With rev-vdW-DF2, we obtain for the CH₃CHO/Ni(111) adsorption system a shortest bond from adsorbate C to surface Ni of 1.97 Å, a shortest bond from adsorbate O to surface Ni of 1.98 Å, a longest C-H bond length within the adsorbate of 1.11 Å, a C-C bond length within the adsorbate of 1.51 Å and a C-O bond length within the adsorbate of 1.38 Å.